Simulation summary

With r2SCAN meta-GGA, we obtain for GaN in the B4 (wurtzite) structure (stress-free, single domain) (remark: not checked against measurements) a piezoelectric stress constant e33 of 0.73 C/m2, a piezoelectric stress constant e31 of -0.41 C/m2, a piezoelectric stress constant e15 of -0.28 C/m2 and a thin-film piezoelectric stress constant e31,f (clamped) of -0.58 C/m2.
Calculations on wurtzite-type Al₀.₆₇Sc₀.₃₃N with lanthanum substituted on 8.33% of the cation sites (cell and ions relaxed to zero stress, one Al₂₈Sc₁₆La₄N₄₈ SQS cell, single ferroelectric domain) with DFT (PBEsol) (remark: not checked against measurements) yield a piezoelectric stress constant e33 of 2.55 C/m2, a piezoelectric stress constant e31 of -0.65 C/m2, a piezoelectric stress constant e15 of -0.44 C/m2 and a thin-film piezoelectric stress constant e31,f (clamped) of -2.23 C/m2.
Calculations on wurtzite-type AlN with scandium substituted on 50% of the cation sites ((0001) thin film under +1% biaxial strain, one quasirandom Al₂₄Sc₂₄N₄₈ supercell, monodomain state) with r2SCAN meta-GGA (remark: not checked against measurements) yield a piezoelectric stress constant e33 of 4.17 C/m2, a piezoelectric stress constant e31 of -0.90 C/m2, a piezoelectric stress constant e15 of -0.07 C/m2 and a thin-film piezoelectric stress constant e31,f (clamped) of -5.69 C/m2.
Calculations on Be and Ge co-doped wurtzite AlN (8.33% and 8.33% of cation sites, respectively) (cell and ions relaxed to zero stress, one Al₄₀Be₄Ge₄N₄₈ SQS cell, single ferroelectric domain) with r2SCAN meta-GGA (remark: not checked against measurements) yield a piezoelectric stress constant e33 of 1.34 C/m2, a piezoelectric stress constant e31 of -0.52 C/m2, a piezoelectric stress constant e15 of -0.25 C/m2 and a thin-film piezoelectric stress constant e31,f (clamped) of -0.88 C/m2.
Calculations on HfO₂ (Pca2₁) doped with Ti at 9.38% of the cation sublattice (σ = 0, Hf₂₉Ti₃O₆₄ SQS (one configuration), monodomain, direction 1 = longest axis, direction 3 = +P defined from the fluorite structure) with r²SCAN+rVV10 (remark: not checked against measurements) yield a piezoelectric stress constant e33 of -2.06 C/m2, a piezoelectric stress constant e31 of -3.20 C/m2, a piezoelectric stress constant e32 of -2.25 C/m2, a piezoelectric stress constant e15 of -0.52 C/m2 and a piezoelectric stress constant e24 of 0.60 C/m2.
Calculations on polar orthorhombic (Pca21) HfO2 with Y on 6.25% of the cation sites and compensating vacancies on 1.56% of the O sites ((001) film at -3% biaxial strain, one quasi-random Hf30Y2O63 cell, single domain, axis 1 the long one and 3 along the polarization as counted from fluorite) with r2SCAN meta-GGA (remark: not checked against measurements; functionals disagree widely) yield a piezoelectric stress constant e33 of -0.38 C/m2.
Calculations on wz-AlN with Sc on 25% of all cation sites, ordered into alternate cation layers along c (relaxed lattice, Al₃₆Sc₁₂N₄₈ simulation cell, single ferroelectric domain) with r2SCAN meta-GGA yield a piezoelectric stress constant e33 of 1.80 C/m2, a piezoelectric stress constant e31 of -0.60 C/m2, a piezoelectric stress constant e15 of -0.29 C/m2 and a thin-film piezoelectric stress constant e31,f (clamped) of -1.42 C/m2.
Calculations on Mg and Hf co-doped wurtzite AlN (4.17% and 4.17% of cation sites, respectively) (cell and ions relaxed to zero stress, one Al₄₄Mg₂Hf₂N₄₈ SQS cell, single ferroelectric domain) with DFT-LDA (remark: not checked against measurements) yield a piezoelectric stress constant e33 of 1.85 C/m2, a piezoelectric stress constant e31 of -0.69 C/m2, a piezoelectric stress constant e15 of -0.35 C/m2 and a thin-film piezoelectric stress constant e31,f (clamped) of -1.36 C/m2.
Calculations on wz-Zn₀.₆₇Mg₀.₃₃O with Sn and compensating vacancies on 4.17% and 4.17% of the cation lattice sites, respectively (cell and ions relaxed to zero stress, one Zn₂₈Mg₁₆Sn₂O₄₈ SQS cell, single ferroelectric domain) with DFT (PBEsol) (remark: not checked against measurements; functionals disagree widely) yield a piezoelectric stress constant e33 of 2.35 C/m2.
Calculations on wurtzite-type ZnO with beryllium substituted on 8.33% of the cation sites (cell and ions relaxed to zero stress, one Zn₄₄Be₄O₄₈ SQS cell, single ferroelectric domain) with DFT (PBEsol) (remark: not checked against measurements) yield a piezoelectric stress constant e33 of 1.20 C/m2, a piezoelectric stress constant e31 of -0.63 C/m2, a piezoelectric stress constant e15 of -0.48 C/m2 and a thin-film piezoelectric stress constant e31,f (clamped) of -1.21 C/m2.
With r2SCAN meta-GGA, we obtain for wurtzite GaN with La on 8.33% of the cation sites ((0001) film at +1% biaxial strain, one quasi-random Ga44La4N48 cell, single domain) (remark: not checked against measurements) a piezoelectric stress constant e33 of 0.98 C/m2, a piezoelectric stress constant e31 of -0.35 C/m2, a piezoelectric stress constant e15 of -0.28 C/m2 and a thin-film piezoelectric stress constant e31,f (clamped) of -0.64 C/m2.
Calculations on Zn and Si co-doped wurtzite AlN (8.33% and 8.33% of cation sites, respectively) ((0001) thin film under 0% biaxial strain, one quasirandom Al₄₀Zn₄Si₄N₄₈ supercell, monodomain state) with DFT-LDA (remark: not checked against measurements) yield a piezoelectric stress constant e33 of 1.54 C/m2, a piezoelectric stress constant e31 of -0.64 C/m2, a piezoelectric stress constant e15 of -0.36 C/m2 and a thin-film piezoelectric stress constant e31,f (clamped) of -1.11 C/m2.
Calculations on ZrO₂:Mg (Pca2₁, 3.12% cation-site substitution, 1.56% of O sites vacant for charge balance) (σ = 0, Zr₃₁MgO₆₃ SQS (one configuration), monodomain, direction 1 = longest axis, direction 3 = +P defined from the fluorite structure) with HSE06 hybrid DFT (remark: not checked against measurements) yield a piezoelectric stress constant e33 of -1.24 C/m2, a piezoelectric stress constant e31 of -1.86 C/m2, a piezoelectric stress constant e32 of -1.74 C/m2, a piezoelectric stress constant e15 of -0.31 C/m2 and a piezoelectric stress constant e24 of 0.62 C/m2.
With r2SCAN meta-GGA, we obtain for Li and Ti co-doped wurtzite AlN (2.08% and 4.17% of cation sites, respectively) (cell and ions relaxed to zero stress, one Al₄₅Ti₂LiN₄₈ SQS cell, single ferroelectric domain) (remark: not checked against measurements) a piezoelectric stress constant e33 of 1.57 C/m2, a piezoelectric stress constant e31 of -0.57 C/m2, a piezoelectric stress constant e15 of -0.28 C/m2 and a thin-film piezoelectric stress constant e31,f (clamped) of -1.06 C/m2.
With HSE06 hybrid DFT, we obtain for wurtzite AlN with Nd on 33.3% of the cation sites (stress-free, one quasi-random Al32Nd16N48 cell, single domain) (remark: not checked against measurements) a piezoelectric stress constant e33 of 1.50 C/m2, a piezoelectric stress constant e31 of -0.86 C/m2, a piezoelectric stress constant e15 of -0.59 C/m2 and a thin-film piezoelectric stress constant e31,f (clamped) of -1.55 C/m2.
With DFT-LDA, we obtain for wurtzite GaN with La on 33.3% of the cation sites (stress-free, one quasi-random Ga32La16N48 cell, single domain) (remark: not checked against measurements) a piezoelectric stress constant e33 of 1.15 C/m2, a piezoelectric stress constant e31 of -1.25 C/m2, a piezoelectric stress constant e15 of -0.85 C/m2 and a thin-film piezoelectric stress constant e31,f (clamped) of -1.82 C/m2.
With HSE06 hybrid DFT, we obtain for Mg and Mo co-doped wurtzite GaN (25% and 8.33% of cation sites, respectively) (cell and ions relaxed to zero stress, one Ga₃₂Mg₁₂Mo₄N₄₈ SQS cell, single ferroelectric domain) (remark: not checked against measurements) a piezoelectric stress constant e33 of 0.93 C/m2, a piezoelectric stress constant e31 of -0.30 C/m2, a piezoelectric stress constant e15 of -0.21 C/m2 and a thin-film piezoelectric stress constant e31,f (clamped) of -0.60 C/m2.
With r²SCAN+rVV10, we obtain for Pca2_1 Hf₀.₅Zr₀.₅O₂:V with 12.5% V and 3.12% charge-compensating vacancies, both on the cation sublattice (σ = 0, Zr₁₄Hf₁₃V₄O₆₄ SQS (one configuration), monodomain, direction 1 = longest axis, direction 3 = +P defined from the fluorite structure) (remark: not checked against measurements) a piezoelectric stress constant e33 of -2.65 C/m2, a piezoelectric stress constant e31 of -6.14 C/m2, a piezoelectric stress constant e32 of -3.29 C/m2, a piezoelectric stress constant e15 of -0.78 C/m2 and a piezoelectric stress constant e24 of 0.40 C/m2.
Calculations on wurtzite Al₀.₇₅Sc₀.₂₅N:Be (12.5% of cation sites) with compensating N vacancies (4.17% of N sites) (cell and ions relaxed to zero stress, one Al₃₀Sc₁₂Be₆N₄₆ SQS cell, single ferroelectric domain) with DFT (PBEsol) (remark: not checked against measurements; functionals disagree widely) yield a piezoelectric stress constant e33 of 2.41 C/m2.
Calculations on Hf₀.₅Zr₀.₅O₂:Ba (Pca2₁, 6.25% cation-site substitution, 3.12% of O sites vacant for charge balance) (single-domain (001) epitaxial film at +2% in-plane biaxial strain, single Hf₁₅Zr₁₅Ba₂O₆₂ SQS, 1 ∥ long axis, 3 ∥ polarization defined relative to the fluorite phase) with DFT (PBEsol) (remark: not checked against measurements) yield a piezoelectric stress constant e33 of -2.19 C/m2, a piezoelectric stress constant e31 of -2.94 C/m2, a piezoelectric stress constant e32 of -2.54 C/m2, a piezoelectric stress constant e15 of -0.79 C/m2 and a piezoelectric stress constant e24 of 0.24 C/m2.
Calculations on polar orthorhombic (Pca21) Hf0.5Zr0.5O2 with Al on 6.25% of the cation sites, Gd on 6.25% of the cation sites and compensating vacancies on 3.12% of the O sites (stress-free, one quasi-random Hf14Zr14Al2Gd2O62 cell, single domain, axis 1 the long one and 3 along the polarization as counted from fluorite) with DFT (PBEsol) (remark: not checked against measurements; functionals disagree widely) yield a piezoelectric stress constant e33 of -1.97 C/m2.
With HSE06 hybrid DFT, we obtain for Pca2_1 ZrO₂:(Y,Ce) with 12.5% Y and 6.25% Ce on the cation sublattice and 3.12% charge-compensating V_O on the O sublattice (σ = 0, Zr₂₆Y₄Ce₂O₆₂ SQS (one configuration), monodomain, direction 1 = longest axis, direction 3 = +P defined from the fluorite structure) (remark: not checked against measurements; the polar phase is strongly distorted) a piezoelectric stress constant e33 of -0.40 C/m2, a piezoelectric stress constant e31 of -0.26 C/m2, a piezoelectric stress constant e32 of -0.81 C/m2, a piezoelectric stress constant e15 of 0.06 C/m2 and a piezoelectric stress constant e24 of 0.72 C/m2.
Calculations on Mg and Zr co-doped wurtzite AlN (8.33% and 8.33% of cation sites, respectively) ((0001) thin film under +2% biaxial strain, one quasirandom Al₄₀Mg₄Zr₄N₄₈ supercell, monodomain state) with r²SCAN+rVV10 (remark: not checked against measurements) yield a piezoelectric stress constant e33 of 2.44 C/m2, a piezoelectric stress constant e31 of -0.56 C/m2, a piezoelectric stress constant e15 of -0.19 C/m2 and a thin-film piezoelectric stress constant e31,f (clamped) of -1.69 C/m2.
Calculations on wurtzite-type Al₀.₇₅Sc₀.₂₅N with gallium substituted on 16.7% of the cation sites ((0001) thin film under +2% biaxial strain, one quasirandom Al₂₈Sc₁₂Ga₈N₄₈ supercell, monodomain state) with DFT (PBEsol) (remark: not checked against measurements) yield a piezoelectric stress constant e33 of 2.75 C/m2, a piezoelectric stress constant e31 of -0.62 C/m2, a piezoelectric stress constant e15 of -0.17 C/m2 and a thin-film piezoelectric stress constant e31,f (clamped) of -2.34 C/m2.